Calculated properties

DFT-r2SCAN predicts that CuIr₄Ti₅ in #123 has a DOS at the Fermi level of 0.99 per eV per atom.
DFT-r2SCAN gives PtCo₂CaSi₂ in #74 a DOS at the Fermi level of 0.17 per eV per atom.
DFT-r2SCAN gives Al₃Ga₄Zn₄ in #2 a DOS at the Fermi level of 0.32 per eV per atom.
DFT-r2SCAN gives Pd₅CrS in #123 a DOS at the Fermi level of 0.83 per eV per atom.